{"formula": "Ga vacancy near the interface of a HfO2 layer on a GaN(0001) substrate", "case": "d = 6.1 Å from interface 1 into GaN, (0001) Ga-face of GaN abutting HfO2, NN: 4 N", "xc": "HSE", "remark": "one site in one model; shallow levels aren't counted; the defect moves or rebonds away from this site", "most stable defect charge state with the Fermi energy at the valence-band maximum of GaN [e]": 4, "q (EF at GaN CBM) [e]": -3}